Calculated properties

* CH3OH* → CH3O* + H* on Ru(0001) with 1.3 2,3-dimethylbutadiene molecules per nm² preadsorbed, 1.59 nm² cell, dmbd: 2,3-dimethylbutadiene: RPBE//rev-vdW-DF2 activation barrier relative to the adsorbed reactant 0.76 eV, E_a,rev (from separately adsorbed products) 1.28 eV
* CH3N_ad → CH3_ad + N_ad on the (010) facet of ScSi terminated by both Sc and Si (axis lengths c < a < b): RPBE//rev-vdW-DF2 activation barrier relative to the adsorbed reactant 1.49 eV
* NH2NH(ads) → NH2N(ads) + H(ads) on the Ir(100) surface: optB88-vdW//rev-vdW-DF2 (remark: the same calculation in rev-vdW-DF2 missed its lab check) activation barrier relative to the adsorbed reactant 1.14 eV
* CHCHCHC* → C2H2* + CHC* on the Si/Ti-terminated C54-TiSi2(131) surface, indexed with a < b < c: RPBE//rev-vdW-DF2 activation barrier relative to the adsorbed reactant 2.02 eV